Calculated properties

ThRu4P12 (thorium ruthenium phosphide) (space group Im-3), Si_P center, 1 out of 24 / hybrid DFT (HSE06) / calculated largest gap near EF: 0.214 eV / calculated gap between the highest occupied and lowest unoccupied levels: 0.000 eV
RbLiCl2 (space group Cmcm), neutral Cl-on-Li antisite, 48-atom cell / evGW@r2SCAN (remark: doubtful) / calculated largest gap near EF: 6.241 eV
CaSn2O4 (calcium tin oxide) (space group Imma), Ge_Sn center (6-fold site), 1 out of 8 / PBE0 / calculated largest gap near EF: 2.926 eV / calculated gap between the highest occupied and lowest unoccupied levels: 2.926 eV
NaTlS3 (sodium thallium sulfide) (space group Cm), neutral V_Tl center, 30-atom supercell / DFT-PBEsol / calculated largest gap near EF: 1.094 eV / calculated gap between the highest occupied and lowest unoccupied levels: 0.000 eV